DFT results

Calculations on HfGeSi₂O₈ [I4̄m2, no. 119] with MS2 yield a formation energy of -2.64 eV per atom.
With MACE-MPA-0 (machine-learned potential), we obtain for ScLuAl2O6 [I-42m] (remark: without LO-TO splitting) a highest zone-center phonon frequency of 835 cm⁻¹.
Calculations on HfSiP₂Cl₂ [Pm, no. 6] (P = 0.5 GPa) with LDA+SOC yield a calculated band gap of 0.00 eV.
With DFT-PBEsol, we obtain for V₃CN₂ [C2/m, no. 12] a density of states within about 0.4 eV of the Fermi level of 0.716 states/eV per atom.